First-principles data

monolayer of MoS2, then modified (S replaced by 2 O: 5.7 per nm²), recoil ejection of SO2 from the surface, kick along the outward normal to the group SO2 as a whole, which has 2 S-O bonds to the surface and whose S lies 0.71 Å below the highest atom, 1.40 nm² cell at 0 K, one trajectory after a recoil of 1.678 eV, the departing fragment being the kicked atoms with any ligands that hung on them, less any that have broken away; r2SCAN molecular dynamics (remark: may be off, as the trajectory didn't conserve energy well); Δz_frag at t = 596.02 fs: 3.51 Å
initially clean asymmetric-dimer Ge(100)-p(2×2) with O added to a coverage of 1.6 × 10¹⁴ atoms/cm², recoil ejection of Ge from the surface, kick along the outward normal to the Ge atom, which has 3 Ge-Ge and 2 Ge-O bonds to the surface and lies 0.82 Å below the highest atom, 1.28 nm² cell at 0 K, one trajectory after a recoil of 5.984 eV, the departing fragment being the kicked atoms with any ligands that hung on them, less any that have broken away; r2SCAN molecular dynamics; Δz_frag at t = 14.63 fs: 0.56 Å; Δz_frag at t = 27.8 fs: 1.00 Å; Δz_frag at t = 45.05 fs: 1.53 Å; Δz_frag at t = 62.99 fs: 2.03 Å; Δz_frag at t = 83.99 fs: 2.54 Å; Δz_frag at t = 110.99 fs: 3.02 Å
fluorinated monoclinic HfO2(-111), with 18.3 F per nm², recoil ejection of HfF5 from the surface, kick along the outward normal to the group HfF5 as a whole with ligands that it shared with its neighbours, which has 3 Hf-O and 7 F-Hf bonds to the surface and whose Hf lies 1.78 Å below the highest atom, 1.31 nm² cell at 0 K, one trajectory after a recoil of 11.4 eV, the departing fragment being the kicked atoms with any ligands that hung on them, less any that have broken away; r2SCAN molecular dynamics (remark: may be off, as the trajectory didn't conserve energy well); Δz_frag at t = 312.92 fs: 3.51 Å; Δz_frag at t = 399.1 fs: 4.01 Å; Δz_frag at t = 477.1 fs: 4.51 Å; Δz_frag at t = 558.1 fs: 5.01 Å
rearranged form of amorphous InGaZnO4 with OH, then modified (added HCl: 0.9 per nm²), recoil ejection of InCl from the surface, kick along the outward normal to the group InCl as a whole, which has 5 In-O bonds to the surface and whose In lies 1.94 Å below the highest atom, 1.16 nm² cell at 0 K, one trajectory after a recoil of 10.08 eV, the departing fragment being the kicked atoms with any ligands that hung on them, less any that have broken away; r2SCAN molecular dynamics (remark: may be off, as the trajectory didn't conserve energy well; a learned potential made the glass); Δz_frag at t = 14.8 fs: 0.52 Å; Δz_frag at t = 29.8 fs: 1.01 Å; Δz_frag at t = 47.8 fs: 1.52 Å; Δz_frag at t = 67.3 fs: 2.00 Å; Δz_frag at t = 94.3 fs: 2.53 Å; Δz_frag at t = 128.8 fs: 3.00 Å